DFT results

formula & space group & system & functional & remark & result \\
\hline
tetragonal AgInSe2 & - & Bi_Ag center, 1-in-8 replacement & r2SCAN & - & substitution energy 2.32 eV \\
Sr2Ag2Ga(100) & C2/c & 15.0-Å-thick slab & HSE06 & doubtful & density of states within about 0.2 eV of the Fermi energy 0.476 states/eV per atom \\
beta-Si3N4 & P63/m & In_Si center, 1-in-12 replacement & PBEsol & doubtful: the moment doesn't fit the electron count, so bands are partly filled on this k-mesh & total spin magnetic moment of the cell 0.665 μ_B; largest local magnetic moment (spin contribution) 0.128 μ_B \\
La2Rh2Au(110) & Cmmm & 11.4-Å-thick slab & r2SCAN+SOC & - & density of states within about 0.2 eV of the Fermi energy 0.546 states/eV per atom \\